* GaAl(H2S)BrCl5·H2O in P21: r²SCAN+rVV10 density 2.30 g/cm³, energy above competing phases -2 meV/atom, cohesive energy 3.34 eV/atom
* LaAlN2 in I-42d: DFT-r2SCAN density 5.71 g/cm³, cohesive energy 5.70 eV/atom
* SbOSe in C2/m, monoclinic: r²SCAN+rVV10 density 5.28 g/cm³, energy above competing phases 156 meV/atom, cohesive energy 3.50 eV/atom
* Ac2PbSe in P4/mmm, tetragonal: r²SCAN+rVV10 density 8.50 g/cm³, energy above competing phases 15 meV/atom, cohesive energy 4.85 eV/atom, states at Fermi level 0.19 per eV per atom